{"compound": "Ge(001)-(2×1)-H surface", "system": "neutral N atom on Ge's site, 1.28 nm² cell", "method": "r2SCAN+rVV10", "remark": "includes a rearrangement of the surface", "avg. N-host bond length (N in atomic layer 2) [Å]": 1.93, "mean N–host bond length at a layer-3 site between the dimer rows [Å]": 1.97, "average N bond length to host neighbours, layer 4 (between dimer rows) [Å]": 1.97}